Simulation summary

HSE gives NaBaAgSnS4 [I-4] a mean electron mass of 0.30 m_e.
r²SCAN predicts that LiZrIrSn [F-43m] has a mean electron mass of 0.54 m_e.
r²SCAN predicts that RbK4CuAs2 [R-3m] has a mean electron mass of 0.23 m_e.
GGA-PBEsol gives Sr3Ti2O7 [Imm2] (same cell size and shape as Ca3Ti2O7) (remark: doubtful) a mean electron mass of 0.56 m_e.
GGA-PBEsol predicts that Mg6Te5Se [C2/m] (remark: doubtful) has a mean electron mass of 0.22 m_e.
MS2 gives a 2D form of ordered GaTe0.25Se0.25S0.5 (uniaxially strained by -1.5% along a shortest lattice vector) a mean electron mass of 0.35 m_e.
optB86b-vdW predicts that YCuS2 [P3m1] has a mean electron mass of 0.80 m_e.
HLE16 gives Na4BaAs2 [R-3m] a mean electron mass of 0.19 m_e.